Simulation summary

ordered Cd₀.₅Zn₀.₅Te (#156) was studied in HSE (remark: doubtful: it includes the strain energy of another functional's geometry), where its ΔE relative to R3m equals 4.10 meV per atom.
gallium(II) sulfide (#194) was studied in RPA@r2SCAN, where its ΔE relative to R3m equals 421.7 meV per atom.